DFT results

Formula, Space group, Method, Remark, Electron effective mass m* [m₀]
Sc3LiNa2N3Cl3, "Cm, monoclinic", revPBE, doubtful, 1.03